First-principles data

r2SCAN+D3(BJ) predicts that Y-site Ti (Ti(Y)) (site 3 of 3) in GaAl₂In₂Y₃N₈ (#8) (1 in 6) has an energy of substitution of 0.1 eV.
PBE0@PBE predicts that the (1 0 0) surface of boron thiophosphate (#82) (7.9 Å film) has an electron affinity of 2.8 eV.